With r2SCAN meta-GGA, we obtain for a small electron polaron in Ca1 In2 P2 (#194) (remark: no self-trapped carrier was found) a self-trapping energy of 0.00 eV.
With HSE06 hybrid DFT, we obtain for the Hf$_{\mathrm{i}}$ defect in Ba3 F10 Hf1 (#63) a (2+/4+) level relative to the valence band maximum of 5.63 eV, a (2+/4+) level's depth below the conduction band minimum of 3.32 eV, a (+/2+) level relative to the valence band maximum of 6.75 eV and a (+/2+) level's depth below the conduction band minimum of 2.21 eV.